First-principles data

a-HfO₂ with OH coverage of 6.7 nm⁻², O atom (in C9H21O3Ti; bonded to C and Ti, and to Hf of the surface) of the adsorbed product of the step O-H* + Ti(OiPr)4 → O-Ti(OiPr)3* + iPrOH, coverage 0.84 per nm² | PBEsol ΔSCF on r2SCAN+rVV10 geometries (remark: its lab check passed, but had no case like this; one small patch, and a learned potential made the glass; the product may have lower forms) | core-level O 1s binding energy (from the vacuum level of the adsorbate-free surface, calibrated to one measured line): 535.61 eV | core-level O 1s binding-energy shift (relative to the substrate's own line): 1.10 eV